r²SCAN run on Sc3Zn4Sn2 (C2/m, #12) finished: unscreened free-electron (Drude) plasma energy = 3.70 eV, smallest principal value of unscreened ħω_p = 3.25 eV, lowest-energy plasmon = 14.08 eV, solar absorptance αs (opaque) = 47 %, visible light transmission (VLT) through a 10 nm film = 26 %, hyperbolic bandwidth = 0.00 eV
r²SCAN run on Rh10BP4 (R-3m, #166) finished: mean Bader charge on rhodium atoms = -0.04 e, mean Bader charge on boron atoms = 0.08 e, mean Bader charge on phosphorus atoms = 0.09 e
r2SCAN+rVV10 shifted to the HSE06 gap run on Fr2PdP2 (Cmcm, #63) finished: RI (long-wavelength limit) = 2.68, clamped-ion dielectric permittivity ε(∞) = 7.20, refractive index at 589 nm = 3.89, Δn (long-wavelength limit) = 0.420, double refraction for 589 nm light = 1.796, lowest photon energy with direct absorption coefficient α_dir ≥ 1 μm⁻¹ = 2.07 eV
r²SCAN run on V6IrAl (Amm2, #38) finished: CIELAB lightness L* = 81, CIELAB a* = 4, yellowness (b*) = 2, C* = 5
r2SCAN+U shifted to the HSE06 gap run on SrNiCr2O8 (R-3, #148) finished: lowest photon energy with direct absorption coefficient α_dir ≥ 1 μm⁻¹ = 3.67 eV, theoretical onset–gap separation (E_onset − E_gap) = 0.04 eV, lowest photon energy with direct absorption coefficient α_dir ≥ 10 μm⁻¹ = 4.00 eV, absorption coefficient at 589 nm from direct transitions = 0.00 per μm, ideal solar cell efficiency for a 0.5 μm thick absorber with direct absorption only = 0.6 %
HSE run on K3CeNp2Te6 (C2/m, #12) finished: theoretical Eg^dir = 1.99 eV
r²SCAN run on Ho3SbO3 (C2/m, #12) finished: elastic modulus c44 = 44.9 GPa, elastic modulus c55 = 54.6 GPa, elastic modulus c66 = 51.9 GPa, elastic modulus c15 = 7.0 GPa, elastic modulus c25 = 4.3 GPa, elastic modulus c35 = -9.1 GPa
r²SCAN run on AgF (Pmmn, #59) finished: dNN(Ag–F) = 2.40 Å
r2SCAN+rVV10 run on Sr2As (Fm-3m, #225) finished: dNN(Sr–As) = 3.20 Å
r²SCAN run on Tl4Cd3F10 (I4/mmm) finished: conduction-band density-of-states effective mass = 2.0 m0, 300 K effective density of conduction-band states NC = 6.9e+19 per cm³, energy of the next conduction band above the lowest one = 0.06 eV, hole effective mass mh* = 2.8 m0, m*_DOS,h = 5.6 m0, hole effective density of states (Nv) at 300 K = 3.3e+20 per cm³
r²SCAN run on Ti6FeAs2 (P-62m, #189) finished: compression modulus = 141 GPa
HSE run on KTlCuBr4 (P21/m, #11) finished: theoretical band gap Eg = 1.37 eV
r2SCAN+rVV10 shifted to the HSE06 gap run on K2Np2HfSe6 (C2/m) finished: theoretical onset–gap separation (E_onset − E_gap) = 0.47 eV, lowest photon energy with direct absorption coefficient α_dir ≥ 10 μm⁻¹ = 1.78 eV, absorption coefficient at 589 nm from direct transitions = 22 per μm, ideal solar cell efficiency for a 0.5 μm thick absorber with direct absorption only = 19.1 %
r2SCAN+rVV10 run on CsMgP (P4/nmm, #129) finished: E_f = -0.81 eV/atom
r²SCAN run on K3GdF6 (P21/c, #14) finished: elastic modulus c44 = 13.5 GPa, elastic modulus c55 = 9.9 GPa, elastic modulus c66 = 16.1 GPa, elastic modulus c15 = 0.0 GPa, elastic modulus c25 = -1.7 GPa, elastic modulus c35 = 5.2 GPa
r²SCAN run on NaAgBe2F6 (C2/c) finished: hole effective mass at 9 degrees from the direction perpendicular to the ab plane = 22 m0, mh at 9° to [100] = 48 m0
r²SCAN run on Ag2Ga7 (P-31m, #162) finished: shortest Ga–Ga distance = 2.76 Å, dNN(Ag–Ga) = 2.80 Å
r²SCAN run on Rb3LaF7 (Cm, #8) finished: electron occupation of the 4p subshell per rubidium atom = 6.0, Rb 4p-band center vs. EF (occupied states) = -7.11 eV, electron occupation of the 5d subshell per lanthanum atom = 0.9, La 5d-band center vs. EF (occupied states) = -1.80 eV, electron occupation of the 4f subshell per lanthanum atom = 0.2, La 4f-band center vs. EF (occupied states) = -1.12 eV
r²SCAN run on Mn2Si (Immm, #71) finished: shortest Mn–Mn distance = 2.48 Å, dNN(Mn–Si) = 2.57 Å
r²SCAN run on La2PdAu3Sn2 (P3m1, #156) finished: average Bader volume per La atom = 21.4 Å^3, average Bader volume per Pd atom = 21.2 Å^3, average Bader volume per Au atom = 25.2 Å^3, average Bader volume per Sn atom = 24.6 Å^3
r2SCAN+rVV10 run on NpTe (Pm-3m) finished: E_f = -1.22 eV/atom
r²SCAN run on Mg2Ni3Zn (R-3m) finished: DOS at the Fermi level = 0.73 per eV per atom
r²SCAN run on Y2W2O9 (P21/c, #14) finished: dNN(W–O) = 1.79 Å, dNN(Y–O) = 2.27 Å
r2SCAN+rVV10 run on CrTe2 (P63mc) finished: dNN(Cr–Te) = 2.70 Å
r2SCAN+U+rVV10 run on RbCo2PdBr8 (P-1) finished: electron occupation of the 4p subshell per rubidium atom = 6.0, mean energy of the filled rubidium 4p states measured from the valence band edge = -9.99 eV, electron occupation of the 3d subshell per cobalt atom = 7.3, mean energy of the filled cobalt 3d states measured from the valence band edge = -3.82 eV, electron occupation of the 4d subshell per palladium atom = 8.7, mean energy of the filled palladium 4d states measured from the valence band edge = -3.32 eV
r²SCAN run on CsRbTcO4 (P21/m) finished: average Bader volume per Cs atom = 35.1 Å^3, average Bader volume per Rb atom = 25.6 Å^3, average Bader volume per Tc atom = 12.4 Å^3, average Bader volume per O atom = 18.9 Å^3
r2SCAN+U run on MnCr2AsO8 (Cmmm, #65) finished: electron occupation of the 4p subshell per arsenic atom = 1.1, As 4p-band center vs. EF (occupied states) = -6.85 eV, electron occupation of the 2p subshell per oxygen atom = 4.9, O 2p-band center vs. EF (occupied states) = -3.99 eV
r²SCAN run on Ba3CaRu2O9 (P-3m1, #164) finished: electron occupation of the 5p subshell per barium atom = 5.9, mean energy of the filled barium 5p states measured from the valence band edge = -11.17 eV, electron occupation of the 4d subshell per ruthenium atom = 5.6, mean energy of the filled ruthenium 4d states measured from the valence band edge = -4.21 eV, electron occupation of the 2p subshell per oxygen atom = 5.1, mean energy of the filled oxygen 2p states measured from the valence band edge = -2.66 eV
r2SCAN+U run on Na3Cr3VO8 (C2, #5) finished: maximum integrated spin magnetization within an atomic sphere = 2.44 μ_B
r²SCAN run on MgAl2(AsO4)2(OH)2·8H2O (P-1, #2) finished: elastic modulus c45 = 0.2 GPa, elastic modulus c46 = 1.8 GPa, elastic modulus c56 = -2.6 GPa
r²SCAN run on FeRhPdZn (F-43m) finished: spontaneous magnetization = 0.89 T, spin polarization P at the Fermi energy = -77 %
HSE run on BaCaAg2As2 (P-3m1) finished: theoretical Eg^dir = 0.58 eV, theoretical Eg^SOC = 0.53 eV